DFT results

With HSEsol, we obtain for the KTlCdSnTe4 (010) surface [I222] (12.6 Å thin film) an ionization energy of 6.0 eV.

With HSE06+D3(BJ), we obtain for an isolated sheet of Bi5SbSe3Te6 [Cm] (1-layer-thick film) a theoretical band gap Eg of 1.2 eV.

With PBEsol, we obtain for CuSn2GaO4 [C2/m] a lowest Γ-point phonon frequency excluding acoustic modes (imaginary reported as negative) of 82.66 cm-1.

With r2SCAN, we obtain for the La2Pd2O5 (110) surface [P4_2/m] (9.4 Å thin film) an electron affinity of 2.3 eV.

With PET-MAD-S 1.6 (machine-learned potential), we obtain for the Ca3WN3 (0001) surface [P6_3/m] (12.5 Å thin film) a surface energy per unit area of 0.8 J/m².

With HSE06, we obtain for the Ta3B2 (101) surface [P4/mbm] (5.8 Å thin film) (remark: doubtful: it includes the strain energy of another functional's geometry) a surface energy per unit area of 4.0 J/m².

With r2SCAN, we obtain for the ErAgTe2 (001) surface [P-42_1m] (9.4 Å thin film) (remark: doubtful: the cell isn't fully relaxed) a surface energy per unit area of 0.5 J/m².

With r2SCAN+D4, we obtain for I at the Te position (ITe) in La2AsTe [R3m] (1-in-13 replacement) a DOS within ~0.4 eV of EF of 0.503 states/eV per atom.

Calculations on the Ga6P5Sb (010) surface [Cm] (17.6 Å thin film) with PBEsol yield a theoretical minimum direct band gap of 0.679 eV.

With MEAM (force field), we obtain for Pt3Al2 [P63/mmc] a lowest Γ-point phonon frequency excluding acoustic modes (imaginary reported as negative) of 44.78 cm-1.

With rev-vdW-DF2, we obtain for As at the Se position (AsSe) (next to 3 W) in TaW3S4Se4 [Pmm2] (1-in-8 replacement) a DOS within ~0.4 eV of EF of 0.459 states/eV per atom.

With PBEsol, we obtain for the (100) surface of MgCdZn3Te5 [Imm2] (6.6 Å film) an ionization energy of 5.2 eV.